Computed values

Within DFT-r2SCAN, SmRh2Ge2 [I4/mmm] is found to have an energy of formation of -0.97 eV/atom.

Within DFT-r2SCAN, AlCuGe2As4 [I-42m] is found to have an energy of formation of -0.18 eV/atom.

TlKCs2Cl6 [Fm-3m] was studied in HSEsol, where its energy of formation equals -1.64 eV/atom.

Experimentally, HgO (Pnma) has a formation enthalpy of -90.71 kJ/mol (298 K, red form). Within DFT-PBE, HgO (mercuric oxide) [F-43m] (treated as non-magnetic) is found to have an energy of formation of -0.17 eV/atom.

Within DFT-r2SCAN, TiMgTeO6 [P42nm] is found to have an energy of formation of -2.31 eV/atom.

Within DFT-r2SCAN, rock-salt rhodium monohydride is found to have an energy of formation of 0.05 eV/atom.

OsCrSr2O6 [P4/mbm] was studied in r²SCAN+U, where its energy of formation equals -2.43 eV/atom.

TiZr5O2 [P21] was studied in DFT-r2SCAN, where its energy of formation equals -1.48 eV/atom.

YLuF6 [P21/m] was studied in DFT-r2SCAN, where its energy of formation equals -4.44 eV/atom.

Within DFT-r2SCAN, Fe3Ba6Ge5Te5 [R-3m] is found to have an energy of formation of -1.20 eV/atom.

Mn2Ba2RaO8 [R-3m] was studied in DFT-r2SCAN, where its energy of formation equals -2.54 eV/atom.

cubic double perovskite barium iron molybdate was studied in r²SCAN+U, where its energy of formation equals -2.55 eV/atom.

PtRb4C16Cl6 [Cm] was studied in r²SCAN+rVV10, where its energy of formation equals -0.73 eV/atom.

Within r²SCAN+rVV10, Ba2BiTe [I41/amd] is found to have an energy of formation of -1.39 eV/atom.

PdCoK2F6 [Fm-3m] was studied in r²SCAN+U, where its energy of formation equals -2.41 eV/atom.

TiNa2N2 [P4/nmm] was studied in DFT-HSE06, where its energy of formation equals -0.73 eV/atom.

Within DFT-r2SCAN, GdTlCs2O4 [P21] is found to have an energy of formation of -1.90 eV/atom.

Fe3Re2Si [P63/mmc] was studied in DFT-r2SCAN, where its energy of formation equals -0.10 eV/atom.

Within HSEsol, K2Hg3Te4 [C222] is found to have an energy of formation of -0.53 eV/atom.

Within DFT-r2SCAN, Al7Co16Fe9 [Fm-3m] is found to have an energy of formation of -0.37 eV/atom.

In experiments on LiBF4 (P3121), the formation enthalpy is -1838.4 kJ/mol (298 K). LiBF4 (lithium tetrafluoroborate) [I-4] was studied in DFT-HSE06, where its energy of formation equals -3.13 eV/atom.

Within r²SCANh, RhInS3 [R-3] is found to have an energy of formation of -0.70 eV/atom.

Within r²SCAN+rVV10, AuAgS [Cmcm] is found to have an energy of formation of -0.09 eV/atom.

Within r²SCAN+rVV10, chalcopyrite copper gallium sulfide is found to have an energy of formation of -0.71 eV/atom.